With SevenNet-l3i5 (machine-learned potential), we obtain for VFeCoGe [F-43m] (remark: without LO-TO splitting) a top optical phonon of 202 cm⁻¹. Calculations on MoTiAl<sub>2</sub> [P4/mmm] with SevenNet-l3i5 (machine-learned potential) (remark: without LO-TO splitting) yield a top optical phonon of 365 cm⁻¹. Calculations on Tl<sub>2</sub>BaSn<sub>2</sub>Te<sub>4</sub> [C2/m] with r2SCAN (remark: without LO-TO splitting) yield a top optical phonon of 147 cm⁻¹. With PET-MAD-S 1.6 (machine-learned potential), we obtain for SrAu<sub>2</sub>GaSn [I-4m2] (remark: without LO-TO splitting) a top optical phonon of 155 cm⁻¹. Calculations on GaSeBr [P21/m] (on the lattice of GaSeCl) with LDA (remark: without LO-TO splitting) yield a top optical phonon of 336 cm⁻¹. Calculations on Al<sub>4</sub>SbP<sub>3</sub> [P2<sub>1</sub>] with r2SCAN (remark: without LO-TO splitting) yield a top optical phonon of 430 cm⁻¹. With PET-OMat-S+D3(BJ) (machine-learned potential), we obtain for HgCdS<sub>2</sub> [Cm] (remark: without LO-TO splitting) a top optical phonon of 292 cm⁻¹. With r2SCAN, we obtain for Mg2Pb2SnS5 [R3m] (+1.2% uniaxial strain along [0001]) (remark: without LO-TO splitting) a top optical phonon of 326 cm⁻¹. With PBEsol, we obtain for HfTaIn<sub>4</sub> [P4/mmm] ((001) in-plane biaxial strain of +2%) (remark: without LO-TO splitting) a top optical phonon of 169 cm⁻¹. Calculations on CoMn<sub>7</sub> [Fm-3m] with HSE12 (remark: doubtful; without LO-TO splitting) yield a top optical phonon of 248 cm⁻¹. With PBEsol, we obtain for AlB<sub>2</sub>N<sub>2</sub>P [I-4m2] (uniaxial strain ε = -3% along [110]) (remark: without LO-TO splitting) a top optical phonon of 949 cm⁻¹. Calculations on Lu2S [P63mc] with HSE06 (remark: without LO-TO splitting) yield a top optical phonon of 287 cm⁻¹.